r2SCAN + spin-orbit coupling predicts that monoclinic Cd$_2$BiRb$_3$O$_6$ (C2/m) has a valence spin splitting of 0.00 meV, a valence spin splitting coefficient α of 0.00 eV Å, a conduction spin splitting of 0.00 meV and a conduction spin splitting coefficient α of 0.00 eV Å.
r2SCAN + spin-orbit coupling gives orthorhombic Cl (elemental chlorine) (Cmce) a valence spin splitting of 0.00 meV, a valence spin splitting coefficient α of 0.00 eV Å, a conduction spin splitting of 0.00 meV and a conduction spin splitting coefficient α of 0.00 eV Å.
r2SCAN + spin-orbit coupling gives Sr4Bi2S (I4/mmm) a valence spin splitting of 0.00 meV, a valence spin splitting coefficient α of 0.00 eV Å, a conduction spin splitting of 0.00 meV and a conduction spin splitting coefficient α of 0.00 eV Å.
r2SCAN + spin-orbit coupling predicts that Li5TaO5 (C2/m) has a valence spin splitting of 0.00 meV, a valence spin splitting coefficient α of 0.00 eV Å, a conduction spin splitting of 0.00 meV and a conduction spin splitting coefficient α of 0.00 eV Å.
r2SCAN + spin-orbit coupling gives monoclinic IrAuS$_4$ (P2/m) a valence spin splitting of 0.00 meV, a valence spin splitting coefficient α of 0.00 eV Å, a conduction spin splitting of 0.00 meV and a conduction spin splitting coefficient α of 0.00 eV Å.
r2SCAN + spin-orbit coupling predicts that triclinic Na$_3$B$_7$O$_{12}$ (P$\bar{1}$) has a valence spin splitting of 0.00 meV, a valence spin splitting coefficient α of 0.00 eV Å, a conduction spin splitting of 0.00 meV and a conduction spin splitting coefficient α of 0.00 eV Å.
r2SCAN + spin-orbit coupling gives InZr2(PO4)3 (R-3c) a valence spin splitting of 0.00 meV, a valence spin splitting coefficient α of 0.00 eV Å, a conduction spin splitting of 0.00 meV and a conduction spin splitting coefficient α of 0.00 eV Å.
r2SCAN + spin-orbit coupling gives monoclinic Be$_2$MgCs$_2$Se$_4$ (C2/m) a valence spin splitting of 0.00 meV, a valence spin splitting coefficient α of 0.00 eV Å, a conduction spin splitting of 0.00 meV and a conduction spin splitting coefficient α of 0.00 eV Å.
r2SCAN + spin-orbit coupling predicts that rhombohedral Na$_2$TeBr$_6$ (R$\bar{3}$) has a valence spin splitting of 0.00 meV, a valence spin splitting coefficient α of 0.00 eV Å, a conduction spin splitting of 0.00 meV and a conduction spin splitting coefficient α of 0.00 eV Å.
r2SCAN + spin-orbit coupling predicts that triclinic C$_{20}$H$_{18}$I$_4$N$_4$O$_2$ (P$\bar{1}$) has a valence spin splitting of 0.00 meV, a valence spin splitting coefficient α of 0.00 eV Å, a conduction spin splitting of 0.00 meV and a conduction spin splitting coefficient α of 0.00 eV Å.
r2SCAN + spin-orbit coupling predicts that sodalite-type Ga$_3$Li$_4$Si$_3$O$_{12}$Cl has a valence spin splitting of 0.00 meV and a conduction spin splitting of 0.00 meV.
r2SCAN + spin-orbit coupling predicts that KBa2LaF8 (I-4m2) has a valence spin splitting of 0.00 meV and a conduction spin splitting of 10 meV.